Simulation summary

B6NAs5 (space group Pmm2) by LDA (remark: doubtful: it includes the strain energy of another functional's geometry) => formation energy -0.01 eV/atom
CoPt$_{12}$Ni$_{3}$ (space group P4/mmm, tetragonal) by PBEsol => density 19.13 g/cm³, mean distance to the nearest neighbour 2.701 Å, lattice constant a 3.822 Å, lattice constant c 15.30 Å, mean distance from the Ni site to its 12 nearest neighbours 2.704 Å
CaBiPO$_{6}$ (space group P312, trigonal) by HSE06 => mean electron effective mass 0.51 m_e
post-perovskite CaPtO$_{3}$, [100]–[010] shear strain: +2.25% by r2SCAN => mean electron effective mass 1.08 m_e